1. wurtzite BeO [P63mc], La on Be's site, charge +1: HSE06 hybrid DFT on-site force constant of La (softest direction) 26.2 eV/Å², on-site force constant of La (intermediate direction) 26.2 eV/Å², on-site force constant of La (stiffest direction) 31.7 eV/Å²